{"compound": "Mo4B", "space_group": "Pmmn", "method": "r²SCAN", "formation energy from the elements [eV per atom]": -0.20}
{"compound": "Co2Mn2SrGe3", "space_group": "P4mm", "method": "r²SCAN", "formation energy from the elements [eV per atom]": -0.22}